Computed values

According to DFT (r2SCAN), V_O + 1H defect complex in low-density a-InGaZnO4, ρ = 5.24 g cm⁻³ (charge -1, H coordinated by Ga at 1.52 Å and Zn at 1.94 Å, nearest-neighbour O of H at 2.05 Å) (remark: a learned potential made the glass; this method's wavenumbers just missed their lab check) has a harmonic ν_max of H of 2179 cm⁻¹ and a Q_B(H) of -0.41 e.

At the DFT (r2SCAN) level, H interstitial in amorphous Ga-Zn-O (Ga:Zn = 2:1) (charge -1, H coordinated by Zn at 1.63 Å and Ga at 1.87 Å, nearest-neighbour O of H at 2.45 Å) (remark: a learned potential made the glass; this method's wavenumbers just missed their lab check) shows a harmonic ν_max of H of 1610 cm⁻¹ and a Q_B(H) of -0.46 e.

According to DFT (r2SCAN), V_O containing one H in amorphous In_10Ga_1Zn_1O_x (q = +1, H–In = 1.79 and 2.06 Å, nearest O at 2.51 Å from H) (remark: a learned potential made the glass; this method's wavenumbers just missed their lab check) has a harmonic ν_max of H of 1666 cm⁻¹ and a Q_B(H) of -0.44 e.

At the DFT (r2SCAN) level, one H sitting in an O vacancy of amorphous In-Ga oxide having In:Ga = 1:2 (q = -1, H–In = 1.71 and 2.33 Å, nearest O at 2.33 Å from H) (remark: a learned potential made the glass; this method's wavenumbers just missed their lab check) shows a harmonic ν_max of H of 1894 cm⁻¹ and a Q_B(H) of -0.41 e.

At the DFT (r2SCAN) level, H interstitial in amorphous In-Zn-O (In:Zn = 1:1) (charge -1, H coordinated by Zn at 1.69 Å and In at 1.84 Å, nearest-neighbour O of H at 2.45 Å) (remark: a learned potential made the glass; this method's wavenumbers just missed their lab check) shows a harmonic ν_max of H of 1746 cm⁻¹ and a Q_B(H) of -0.45 e.

At the DFT (r2SCAN) level, V_O containing one H in amorphous In_2Ga_1Zn_3O_x (charge +1, H coordinated by Ga at 1.57 Å and Zn at 1.99 Å, nearest-neighbour O of H at 2.41 Å) (remark: a learned potential made the glass; this method's wavenumbers just missed their lab check) shows a harmonic ν_max of H of 1887 cm⁻¹ and a Q_B(H) of -0.41 e.

At the DFT (r2SCAN) level, interstitial H in amorphous In-Ga-Zn oxide (In:Ga:Zn = 3:2:1) (charge -1, with H bonded to In at 1.79 Å, Ga at 1.91 Å, and 2.29 Å from the nearest O) (remark: a learned potential made the glass; this method's wavenumbers just missed their lab check) shows a harmonic ν_max of H of 1588 cm⁻¹ and a Q_B(H) of -0.44 e.

At the DFT (r2SCAN) level, V_O containing one H in amorphous In_4Ga_1Zn_1O_x (charge +1, with H bonded to In at 1.87 Å, Zn at 2.18 Å, In at 2.30 Å, and 2.73 Å from the nearest O) (remark: a learned potential made the glass; this method's wavenumbers just missed their lab check) shows a harmonic ν_max of H of 1292 cm⁻¹ and a Q_B(H) of -0.48 e.

According to DFT (r2SCAN), interstitial H in a non-crystalline In-Ga-Zn mixed oxide (In:Ga:Zn = 1:4:1 by moles of metal) (q = -1, H–Zn = 1.65 and 1.69 Å, nearest O at 2.41 Å from H) (remark: a learned potential made the glass; this method's wavenumbers just missed their lab check) has a harmonic ν_max of H of 1492 cm⁻¹ and a Q_B(H) of -0.42 e.

According to DFT (r2SCAN), H interstitial in amorphous In-Ga-O (In:Ga = 2:1) (charge: -1, H–In bond: 1.75 Å, nearest O to H: 2.52 Å) (remark: a learned potential made the glass; this method's wavenumbers just missed their lab check) has a harmonic ν_max of H of 1685 cm⁻¹ and a Q_B(H) of -0.40 e.

At the DFT (r2SCAN) level, one H sitting in an O vacancy of amorphous In-Zn oxide having In:Zn = 1:5 (q = +1, H–Zn = 1.67 and 1.69 Å, nearest O at 2.57 Å from H) (remark: a learned potential made the glass; this method's wavenumbers just missed their lab check) shows a harmonic ν_max of H of 1493 cm⁻¹ and a Q_B(H) of -0.43 e.

At the DFT (r2SCAN) level, one H sitting in an O vacancy of amorphous In-Zn oxide having In:Zn = 5:1 (charge +1, with H bonded to Zn at 1.89 Å, In at 1.94 Å, In at 2.06 Å, In at 2.26 Å, and 2.43 Å from the nearest O) (remark: a learned potential made the glass; this method's wavenumbers just missed their lab check) shows a harmonic ν_max of H of 1308 cm⁻¹ and a Q_B(H) of -0.50 e.

According to DFT (r2SCAN), an O vacancy holding one H in amorphous In-Ga-Zn oxide (In:Ga:Zn = 1:2:1) (charge +1, with H bonded to Ga at 1.61 Å, In at 2.00 Å, and 2.59 Å from the nearest O) (remark: a learned potential made the glass; this method's wavenumbers just missed their lab check) has a harmonic ν_max of H of 1748 cm⁻¹ and a Q_B(H) of -0.46 e.

According to DFT (r2SCAN), one H sitting in an O vacancy of amorphous Ga-Zn oxide having Ga:Zn = 1:2 (charge +1, H coordinated by Ga at 1.58 Å and Zn at 1.90 Å, nearest-neighbour O of H at 2.54 Å) (remark: a learned potential made the glass; this method's wavenumbers just missed their lab check) has a harmonic ν_max of H of 1866 cm⁻¹ and a Q_B(H) of -0.44 e.

According to DFT (r2SCAN), H interstitial in amorphous In-Zn-O (In:Zn = 2:1) (q = -1, H–In = 1.75 and 1.92 Å, nearest O at 2.40 Å from H) (remark: a learned potential made the glass; this method's wavenumbers just missed their lab check) has a harmonic ν_max of H of 1822 cm⁻¹ and a Q_B(H) of -0.40 e.

According to DFT (r2SCAN), interstitial H in amorphous In-Ga-Zn oxide (In:Ga:Zn = 2:2:1) (charge -1, with H bonded to Zn at 1.68 Å, Ga at 1.69 Å, and 2.56 Å from the nearest O) (remark: a learned potential made the glass; this method's wavenumbers just missed their lab check) has a harmonic ν_max of H of 1587 cm⁻¹ and a Q_B(H) of -0.43 e.